The band of the skeletal bend at N bonded to two C and Hf (mixed with the skeletal bend at Hf bonded to Ge and three N; torsion of CH3 bonded to N; one mode per cell) at the reacting site after the step Ge-H* + Hf(NMe2)4 → Ge-Hf(NMe2)3* + HNMe2 on Ge(100)-(2×1), with one H on each dimer atom (1.3 nm² cell) was studied in r2SCAN+rVV10 (remark: the product may have lower forms), where its share of the named motion in the band equals 35 %.
Within r2SCAN on HSE06 geometries, the v_Ga defect in zinc-blende GaAs (space group F4̄3m) (charge -2, spin 1/2, about C3v symmetry, nucleus: Ga with 4 As at 2.44 to 2.49 Å, 5.97 Å from the atom with the most spin, mean of 3 alike) (remark: sensitive to the k-mesh; the isotropic part lacks core polarization; in a test radical the isotropic part was over 25% off the all-electron value) is found to have an isotropic ⁶⁹Ga hyperfine coupling a of 33.0 MHz and an axial ⁶⁹Ga hyperfine coupling b (A∥ = a + 2b) of 5.05 MHz.
a 5-atom Rh cluster on TiN(111), with a full layer of O in the places of the next N, and H on one O in three was studied in r2SCAN+rVV10 (remark: an idealized termination; this method missed its lab check; reactions weren't searched for, so a lower one may exist), where its energy of a form that breaks surface bonds, relative to the lowest intact form equals -1.63 eV.
the gas-phase reaction SiH3N(CH3)2 → SiHN(CH3)2 + H2 was studied in ωB97M-V//PBE0-D3(BJ) (remark: not checked against measurements), where its reaction enthalpy at 298 K equals 145.5 kJ/mol.
Within rev-vdW-DF2, substitutional O on the Ni site 3.8 Å below the Ni-terminated δ-Ni₂Si(100) surface (axes b < a < c, O relaxes off the site) (remark: this method missed its lab check on pure metals; the clean slab may be magnetic) is found to have a substitution energy (O taken from gaseous H2O minus H2, Ni returned to ferromagnetic solid Ni) of 2.33 eV.
A nearest-neighbor Ge_Si–v_O pair in quartz (SiO₂) (space group P3₂21) (charge -1, spin 1/2, about C1 symmetry, nucleus: O with 2 Si at 1.60 to 1.64 Å, 3.71 Å from the atom with the most spin) was studied in HSE06 hybrid DFT (remark: a lower, rearranged state exists), where its principal ¹⁷O hyperfine value (smallest in size) equals -54.5 MHz, its principal ¹⁷O hyperfine value (middle in size) equals -55.7 MHz, its principal ¹⁷O hyperfine value (largest in size) equals -83.3 MHz and its core-polarization part of the isotropic ¹⁷O hyperfine coupling equals 6.38 MHz.
The Cuᵢ defect in alpha-Al₂O₃ (space group R3̄c) (charge +2, spin 1/2, about Ci symmetry, nucleus: Al with 6 O at 1.81 to 1.99 Å and 1 Cu at 2.25 Å, 2.25 Å from the atom with the most spin, mean of 2 alike) was studied in r2SCAN on HSE06 geometries (remark: the isotropic part lacks core polarization), where its isotropic ²⁷Al hyperfine coupling a equals -5.52 MHz and its axial ²⁷Al hyperfine coupling b (A∥ = a + 2b) equals 0.83 MHz.
the gas-phase dissociative electron attachment e⁻ + RuFCl → RuCl + F⁻ was studied in B2GP-PLYP-D3(BJ)//ωB97X-D3(BJ) (remark: not checked against measurements), where its thermochemical threshold energy at 0 K equals 1.48 eV.
The Nᵢ defect in zinc-blende GeSi (ordered model, charge -1, no free-carrier scattering, 1e20 defects/cm³, 300 K, relaxation-time approximation) was studied in r2SCAN + T-matrix and Boltzmann transport (remark: this method missed its lab check on dopants that give free carriers; the real, disordered material conducts heat much less well), where its phonon frequency (below which 50% of the heat is carried) equals 1.5 THz and its phonon mean free path (below which 50% of the heat is carried) equals 690 nm.
Within HSE06 on r2SCAN geometries, an O atom (bonded to 1 In, 1 Ga and 1 Zn; 3.86 Å from the defect) at interstitial H (charge -1; as a hydroxyl; nearest metals Zn at 2.3 Å, Zn at 2.4 Å, Ga at 3.0 Å, In at 3.0 Å and Zn at 3.0 Å) in amorphous InGaZnO₄ with a low mass density of 5.53 g cm⁻³ (remark: such values missed their lab check; a learned potential made the glass; metals trap two of the electrons, and in HSE06 such forms are almost never as stable as charge +1; includes a lasting rearrangement of the glass) is found to have a quadrupole coupling C_Q of ¹⁷O of 5.95 MHz.
a free-standing (100) slab of polar orthorhombic (Pca21) ZrO₂ with 6 cation layers (polar axis c, with 1 NH3 taken up on each face per 26 Å² cell) was studied in r2SCAN+rVV10 (remark: not checked against measurements), where its effective coordination number in cation layer 1 (counted from the surface, mean of both faces) equals 6.1, its effective coordination number in cation layer 2 (counted from the surface, mean of both faces) equals 6.6 and its effective coordination number in cation layer 3 (counted from the surface, mean of both faces) equals 6.7.
polar orthorhombic (Pca21) Hf0.5Zr0.5O2 with Si on 9.38% of the cation sites (stress-free, one quasi-random Zr15Hf14Si3O64 cell) was studied in DFT-LDA (remark: not checked against measurements), where its lattice constant a equals 5.204 Å, its lattice constant b equals 4.938 Å and its lattice constant c equals 4.994 Å.
Within r2SCAN + Kubo-Greenwood on PBEsol geometries, random substitution of aluminum by copper in RhAl (space group Pm3̄m) (2.8 per 100 lattice sites, or 6% of the Al sites, atoms at rest, averaged over directions) (remark: not checked against measurements; the extrapolation to zero broadening is over 20% unsure) is found to have a residual resistivity of 13.7 μΩ cm and a residual resistivity per defect concentration of 4.8 μΩ cm per % of sites.
A free-standing 1.42 nm thick (111) film of Al3Sc (space group Pm-3m) (6 atomic layers, 300 K, current along [10-1]) was studied in r2SCAN meta-GGA (remark: not checked against measurements), where its ballistic conductance per width equals 6.59 G₀/nm, its ballistic conductance per cross-sectional area equals 0.361 ×10¹⁵ S/m², its ratio to the bulk's ballistic conductance per area equals 0.631 and its ratio to the bulk's conductivity (at the same constant relaxation time) equals 0.370.
The reaction F(g) → F(surface) on F-covered Cu(111) at a coverage of 6.1 F atoms/nm², starting from the clean surface (0.66 nm² cell) was studied in rev-vdW-DF2//r2SCAN+rVV10 (remark: r2SCAN+rVV10 missed its lab check), where its mean reaction energy (from zero up to this coverage) equals -3.98 eV.
Within r2SCAN + Boltzmann transport with electron-phonon scattering, Cu₃Sn (space group P6₃/mmc) (remark: this method missed its lab check) is found to have a phonon-limited resistivity at 295 K (along a) of 7.54 μΩ cm, a phonon-limited resistivity at 295 K (along c) of 6.34 μΩ cm, a phonon-limited resistivity at 295 K (from the conductivity's mean over directions) of 7.09 μΩ cm and an electron mean free path at 295 K, as ρλ over the phonon-limited resistivity of 13.9 nm.
Sr₃Al₂Ge₂ (space group Immm) (r2SCAN structure, axes a < b < c) was studied in r2SCAN meta-GGA, where its product ρλ of resistivity and mean free path (constant mean free path, along a) equals 25.3 ×10⁻¹⁶ Ω m², its product ρλ of resistivity and mean free path (constant mean free path, along b) equals 38.4 ×10⁻¹⁶ Ω m², its product ρλ of resistivity and mean free path (constant mean free path, along c) equals 465 ×10⁻¹⁶ Ω m² and its product ρλ of resistivity and mean free path (constant mean free path, from the conductivity's mean over directions) equals 44.3 ×10⁻¹⁶ Ω m².
Within r2SCAN meta-GGA, Al at Ti's lattice site in an m-ZrO₂(010) stack between TiN(001) electrodes (in the electrode's outer plane at interface 1, at a site bonded to 5 N + 1 O, 9.2×10¹³ per cm²) (remark: one site in one model; not checked against measurements) is found to have a formation energy at the electrode's Fermi level (against fcc Al and hcp Ti) of 1.47 eV.
Nb_Mo–V_Se complex in free-standing monolayer 2H-MoSe₂ was studied in rev-vdW-DF2 (remark: not checked against measurements), where its formation energy when neutral (from bcc Nb, bcc Mo and solid Se) equals 2.23 eV.
Within r2SCAN+rVV10, a short-circuited W(110)/Hf₀.₅Zr₀.₅O₂(001)/W(110) capacitor with a polar Pca2_1 film (8 cation planes thick, ordered alloy, bcc W strained to fit the film, abrupt single-domain model, polarization counted from cubic fluorite, with La in place of all the outermost cations and 1/2 O removed for each outermost cation at its top interface, polarized away from the top interface, planes counted from the interface that the polarization points away from) (remark: not checked against measurements) is found to have a density of states at the Fermi level in cation plane 1 of 0.058 per eV per cation, a density of states at the Fermi level in cation plane 2 of 0.0019 per eV per cation, a density of states at the Fermi level in cation plane 3 of 0.00013 per eV per cation, a density of states at the Fermi level in cation plane 4 of 1.3e-05 per eV per cation, a density of states at the Fermi level in cation plane 5 of 4.7e-05 per eV per cation and a density of states at the Fermi level in cation plane 6 of 0.00061 per eV per cation.
A C atom (in C5O5W; bonded to O and W, and to 3 W of the surface; one of 2 alike) of the adsorbed product of the step W(CO)6 → W(CO)5* + CO* on pristine W(110) (coverage 0.88 per nm²) was studied in r2SCAN ΔSCF on r2SCAN+rVV10 geometries (remark: its lab check passed, but had no case like this; the product may have lower forms), where its core-level C 1s binding energy (from the Fermi level, calibrated to one measured line) equals 284.30 eV.
An In atom (with a share of the trapped electrons; neighbours O at 2.14, 2.15, 2.20 and 2.34 Å; nearest metal Ga at 2.69 Å; 1.87 Å from the defect) at an O vacancy holding one H (charge -1; as H on metal; the missing O was bonded to 1 In, 1 Ga and 2 Zn; nearest metals Ga at 1.5 Å, In at 1.9 Å, Zn at 2.2 Å, In at 3.0 Å and In at 3.6 Å) in amorphous In-Ga-Zn oxide (In:Ga:Zn = 2:1:2) was studied in r2SCAN ΔSCF (remark: not checked against measurements; a learned potential made the glass; metals trap two of the electrons, and in HSE06 such forms are almost never as stable as charge +1; without the cell's charged background, about 0.2 eV higher per unit of positive charge), where its core-level In 3d binding-energy shift (relative to its element's mean in the defect-free film) equals -0.22 eV.
the reactant complex of the gas-phase reaction HfCpCl3 + Si(OH)(CH3)(OSiH3)2 → Hf(OSi(CH3)(OSiH3)2)CpCl2 + HCl (singlet; second reactant: a molecular model of a silanol beside a methyl; surface modeled: a low-k organosilicate) was studied in ωB97M-V//ωB97X-D3(BJ) (remark: not checked against measurements), where its enthalpy at 298 K relative to the separated reactants equals -65.6 kJ/mol.
Within harmonic transition-state theory on RPBE//rev-vdW-DF2, the reaction MoF5* + AlH3F* → MoHF5* + AlH2F* on Mo(110) (remark: only an estimate, as no saddle converged; a reactant or product has no intact minimum) is found to have a log10 of the backward rate constant in s⁻¹ (300 °C, per site at unit coverages) of -1.9.
Within HSE06 on r2SCAN+rVV10 geometries, the SnS monolayer (SnS structure type) (at +4% biaxial strain, uniform polarization reversal at fixed lattice) (remark: not checked against measurements; not at this method's own saddle) is found to have a switching barrier of 143.59 meV per 4-atom cell.
wurtzite GaN with Ca on 16.7% of the cation sites and Nb on 8.33% of the cation sites (stress-free, one quasi-random Ga36Ca8Nb4N48 cell, single domain) was studied in DFT (PBEsol) (remark: not checked against measurements), where its elastic constant C11 equals 248 GPa, its elastic constant C12 equals 117 GPa, its elastic constant C13 equals 102 GPa, its elastic constant C33 equals 236 GPa and its elastic constant C44 equals 63 GPa.
the Σ13 (001) twist grain boundary in fcc Al was studied in r2SCAN meta-GGA, where its radius of the largest interstitial hole, to the nearest nucleus equals 2.19 Å.
Within ωB97M-V/SMD//B3LYP-D4, the first transition state in the aqueous cleavage of the In-O bond of In(OH)2(H2O)-OGa(OH)2(H2O) (a cluster model of an oxide of In, Ga, Zn or Sn, such as IGZO or ITO) by HF (3 further explicit waters, etchant at 1 mol/L, a path on which the metal first binds the new group; at this point: In-F forms and In-O breaks) is found to have a In-O Wiberg bond order (bond to the leaving group) of 0.36, an intrinsic atomic orbital charge on the central In of 1.59 e, an intrinsic atomic orbital charge on the leaving O of -0.85 e and a In-F Wiberg bond order (forming bond) of 0.15.
Within ωB97M-V/SMD//B3LYP-D4, the aqueous cleavage of the Si-Si bond of Si(OH)-Si at a corner of a ten-atom cage cut from silicon and capped with H, as on a (111) face (a cluster model of silicon) by F⁻ (3 further explicit waters, etchant at 1 mol/L, associative path) (remark: this method missed its lab check) is found to have a gas-phase electronic part of the Gibbs energy barrier at 25 °C of -100.0 kJ/mol, a continuum solvation part of the Gibbs energy barrier at 25 °C of 108.9 kJ/mol, a zero-point part of the Gibbs energy barrier at 25 °C of -4.0 kJ/mol, a thermal enthalpy part of the Gibbs energy barrier at 25 °C of -1.4 kJ/mol and an entropic (-TΔS) part of the Gibbs energy barrier at 25 °C of 60.7 kJ/mol.
wurtzite GaN alloyed with Gd at 4.17% of the cation sites (stress-free, one quasi-random Ga46Gd2N48 cell) was studied in DFT (PBEsol) (remark: not checked against measurements), where its electromechanical coupling kt² equals 1.9 %.
the second transition state in the aqueous cleavage of the Si-O bond of Si(OH)3-OC2H5 (a cluster model of deposited SiO2) by acid hydrolysis with H3O⁺ (3 further explicit waters, etchant at 1 mol/L, associative path; at this point: Si-O breaks and H transfer) was studied in ωB97M-V/SMD//B3LYP-D4, where its Si-O Wiberg bond order (bond to the leaving group) equals 0.31, its intrinsic atomic orbital charge on the central Si equals 1.90 e and its intrinsic atomic orbital charge on the leaving O equals -0.57 e.
hcp-Ru STGB (112̄2)[11̄00] with Ta solute (substituting for Ru 1.2 Å from the boundary plane, one solute atom per 0.95 nm²) was studied in r2SCAN meta-GGA (remark: this method missed its lab check), where its segregation energy from a substitutional site in bulk Ru (negative if bound) equals -0.12 eV.